DFT results

At the r2SCAN+rVV10 level, an N atom (bonded to C and N) of intact adsorbed 1,2,4-triazole on dried amorphous SiO2, with strained, exposed Si and 1.4 free OH per nm² (coverage 0.69 per nm²) (remark: one small patch, and a learned potential made the glass; the surface is metastable, as it has a lower form) shows a d_N-C of 1.31 Å, an interatomic distance between bonded N atoms of 1.36 Å and a z − z(top heavy atom of the adsorbate-free surface) of 1.9 Å.

At the r2SCAN+rVV10 level, an N atom (bonded to 2 C and Hf) of intact adsorbed Hf(NMe2)4 on pristine β-Si₃N₄(0001) (surface coverage 0.67 nm⁻²) (remark: the surface is metastable, as it has a lower form; partly dissociated, with a bond stretched by over 18%) shows a d_N-C of 1.45 Å, a d_N-Hf of 2.11 Å and a z − z(top heavy atom of the adsorbate-free surface) of 3.2 Å.